{"compound": "rhombohedral VCdTlO4", "space_group": "R3, rhombohedral", "method": "HSE06", "calculated minimum direct band gap [eV]": 4.52}
{"compound": "BiTeF", "space_group": "P3m1", "method": "HSE06", "calculated minimum direct band gap [eV]": 1.66}
{"compound": "hexagonal MgBa2F6", "space_group": "P63mc, hexagonal", "method": "HSE06", "calculated minimum direct band gap [eV]": 9.16}
{"compound": "trigonal TcLi2Cl6", "space_group": "P-31m, trigonal", "method": "HSE06", "calculated minimum direct band gap [eV]": 2.81}
{"compound": "triclinic AlSbI6", "space_group": "P-1, triclinic", "method": "PBE", "calculated minimum direct band gap [eV]": 1.60}
{"compound": "trigonal thallium(I) tungstate", "space_group": "P-3m1, trigonal", "method": "HSE06", "calculated minimum direct band gap [eV]": 4.41}
{"compound": "orthorhombic Hf2BiRbO6", "space_group": "Amm2, orthorhombic", "method": "HSEsol", "calculated minimum direct band gap [eV]": 5.51, "density [g/cc]": 8.86, "energy relative to competing phases [meV/atom]": 12}
{"compound": "orthorhombic W2VCrO8", "space_group": "Cmmm, orthorhombic", "method": "r2SCAN+U", "calculated minimum direct band gap [eV]": 0.70}
{"compound": "monoclinic Ti2Ba3Li4N6", "space_group": "C2/m, monoclinic", "method": "r2SCANh", "calculated minimum direct band gap [eV]": 2.24, "density [g/cc]": 4.65, "energy relative to competing phases [meV/atom]": 27}
{"compound": "stannite copper manganese tin selenide", "method": "HSE06", "calculated minimum direct band gap [eV]": 0.98, "density [g/cc]": 5.27, "experiment": "density 5.43 g/cm³ (tetragonal, X-ray density); Cu2MnSnSe4 (kesterite, I-4): band gap 0.88 eV (direct)"}
{"compound": "SrCaTiO4", "space_group": "P4/nmm", "method": "HSE06", "calculated minimum direct band gap [eV]": 3.73}
{"compound": "cubic CsH7", "space_group": "P213, cubic", "method": "HSE06", "calculated minimum direct band gap [eV]": 4.36}
{"compound": "rhombohedral Tm2Sr3S6", "space_group": "R-3c, rhombohedral", "method": "HSE06", "remark": "4f levels left out", "calculated minimum direct band gap [eV]": 3.23}
{"compound": "KCu(CO3)2", "space_group": "R-3", "method": "r²SCAN", "calculated minimum direct band gap [eV]": 1.18}
{"compound": "orthorhombic Ba2Ge", "space_group": "Pnma, orthorhombic", "method": "HSE06", "calculated minimum direct band gap [eV]": 0.34, "density [g/cc]": 4.89, "energy relative to competing phases [meV/atom]": -62}
{"compound": "Cs2SrTl4Bi2", "space_group": "I4/mmm", "method": "PBE", "calculated minimum direct band gap [eV]": 0.61}
{"compound": "tetragonal ordered Cs0.5K0.5ClO4", "space_group": "P4, tetragonal", "method": "HSE06", "calculated minimum direct band gap [eV]": 7.48, "density [g/cc]": 2.79, "energy relative to competing phases [meV/atom]": 97}
{"compound": "tetragonal PtLu2BaO5", "space_group": "P4/mbm, tetragonal", "method": "HSE06", "calculated minimum direct band gap [eV]": 4.18}
{"compound": "AgBiTe2", "space_group": "R-3m", "method": "HSE06", "calculated minimum direct band gap [eV]": 1.39, "experiment": "AgBiTe2 (rocksalt (B1), Fm-3m): band gap 0.3 eV"}
{"compound": "orthorhombic ordered KMg0.5Cd0.5As", "space_group": "Ibam, orthorhombic", "method": "HSEsol", "calculated minimum direct band gap [eV]": 1.35, "density [g/cc]": 3.82, "energy relative to competing phases [meV/atom]": -4}
{"compound": "Na3RhH4", "space_group": "I4/mmm", "method": "HSE06", "calculated minimum direct band gap [eV]": 1.51}
{"compound": "monoclinic gallia", "method": "HSE06", "calculated minimum direct band gap [eV]": 4.17, "density [g/cc]": 5.91, "energy relative to competing phases [meV/atom]": -320, "experiment": "smallest direct gap 4.9 eV (β, ARPES), density 5.88 g/cm³ (beta)"}
{"compound": "rhombohedral nickel(III) fluoride", "space_group": "R-3, rhombohedral", "method": "HSE06", "calculated minimum direct band gap [eV]": 2.22}
{"compound": "tetragonal Tl4RbF5", "space_group": "I4/mmm, tetragonal", "method": "HSEsol", "calculated minimum direct band gap [eV]": 3.64, "density [g/cc]": 7.61, "energy relative to competing phases [meV/atom]": 50}